AlB$_{2}$N$_{2}$P(100) surface [I-4m2], thickness t = 8.9 Å / HISS (remark: doubtful: it includes the strain energy of another functional's geometry) / surface energy: 1.52 J/m²
Ni$_{2}$Y$_{3}$Si$_{2}$(010) surface [Immm], thickness t = 4.1 Å / MACE-MPA-0 (machine-learned potential) / surface energy: 1.31 J/m²
Cu$_{5}$CoTi$_{6}$(010) surface [Cmm2], thickness t = 12.9 Å / r²SCAN / surface energy: 1.80 J/m²
Sn$_{5}$Ag(010) surface [Cmmm], thickness t = 7.3 Å / WC (remark: doubtful: it includes the strain energy of another functional's geometry) / surface energy: 0.40 J/m²
InAuMgCa(110) surface [C2/m], thickness t = 12.4 Å / GGA-PBEsol / surface energy: 1.02 J/m²
AlAgZr(11-20) surface [P6$_{3}$/mmc], thickness t = 4.5 Å / r2SCAN+rVV10 (remark: doubtful: it includes the strain energy of another functional's geometry) / surface energy: 1.64 J/m²
AlWN$_{2}$(11-20) surface [P3m1], thickness t = 7.5 Å / optB86b-vdW (remark: doubtful: it includes the strain energy of another functional's geometry) / surface energy: 1.99 J/m²
ZnSi2O5 [Cmcm], (001) surface, 9.7 Å film / GGA-PBEsol / surface energy: 0.88 J/m²
HgPt(110) surface [P4/mmm], thickness t = 16.8 Å / MACE-MPA-0 (machine-learned potential) / surface energy: 0.75 J/m²
(101)-oriented Zr<sub>4</sub>CoAg surface [P4/mcc], film thickness 4.1 Å / GAM (remark: doubtful: it includes the strain energy of another functional's geometry) / surface energy: 1.92 J/m²
ZnP$_{2}$(100) surface [Pna2$_{1}$], thickness t = 18.4 Å / GGA-PBEsol / surface energy: 0.62 J/m²
orthorhombic ZrCaO$_{3}$(001) surface, thickness t = 8.3 Å / r2SCAN+rVV10 / surface energy: 1.54 J/m²
InMnTi$_{2}$(110) surface [P4/mmm], thickness t = 4.3 Å / GGA-PBEsol / surface energy: 1.82 J/m²
InCu$_{3}$Se$_{4}$(100) surface [I-42m], thickness t = 14.0 Å / r²SCAN / surface energy: 0.75 J/m²
Bi$_{4}$CuAu$_{5}$(110) surface [I4], thickness t = 6.1 Å / MACE-MPA-0 (machine-learned potential) / surface energy: 0.34 J/m²
In$_{3}$Ti$_{3}$Sc(0001) surface [P6$_{3}$/m], thickness t = 9.4 Å / HSE (remark: doubtful: it includes the strain energy of another functional's geometry) / surface energy: 1.24 J/m²
La2Pd2Sn [P4/mbm], (100) surface, 3.9 Å film / r2SCAN+SOC / surface energy: 1.16 J/m²
AlCu$_{2}$Ni$_{3}$(0001) surface [P-3m1], thickness t = 18.5 Å / EAM (force field) / surface energy: 1.51 J/m²
CoNiB [Fdd2], (010) surface, 4.6 Å film / HSEsol (remark: doubtful: it includes the strain energy of another functional's geometry) / surface energy: 1.90 J/m²
NaK$_{4}$At$_{5}$(11-20) surface [R-3m], thickness t = 10.0 Å / r2SCAN+rVV10 / surface energy: 0.25 J/m²
Sr3Bi2 [P-3m1], (11-20) surface, 11.2 Å film / r²SCAN / surface energy: 0.54 J/m²
FeBaP(100) surface [P4/nmm], thickness t = 9.5 Å / GGA-PBEsol / surface energy: 1.09 J/m²
Zn$_{7}$Hf$_{6}$(10-11) surface [R-3m], thickness t = 13.3 Å / r2SCAN+rVV10 (remark: doubtful: it includes the strain energy of another functional's geometry) / surface energy: 2.23 J/m²
SrAgIn2 [R-3m], (11-20) surface, 9.3 Å film / optPBE-vdW / surface energy: 0.67 J/m²
Ga$_{2}$AuIrLa(100) surface [P4/nmm], thickness t = 4.3 Å / GGA-PBEsol / surface energy: 1.10 J/m²
AlGa$_{2}$In$_{2}$N$_{5}$(100) surface [C2], thickness t = 14.8 Å / GGA-PBEsol / surface energy: 2.84 J/m²
Ga$_{4}$Ti$_{2}$La(100) surface [I4/mmm], thickness t = 13.7 Å / PET-OMAD-S (machine-learned potential) / surface energy: 1.27 J/m²
Hf3Zr2N4 [C2/m], (110) surface, 9.0 Å film / r²SCAN / surface energy: 2.64 J/m²
Ti4CrGe3 [I4/mcm], (101) surface, 11.0 Å film / GGA-PBEsol (remark: doubtful) / surface energy: 2.13 J/m²
YPd2Zn4 [P42/mnm], (100) surface, 3.7 Å film / optB88-vdW (remark: doubtful: it includes the strain energy of another functional's geometry) / surface energy: 1.33 J/m²
YbBr$_{2}$(010) surface [Pbca], thickness t = 13.5 Å / HSE / surface energy: 0.42 J/m²
Al$_{2}$CuNi$_{2}$(11-20) surface [P3m1], thickness t = 7.9 Å / r²SCAN / surface energy: 1.73 J/m²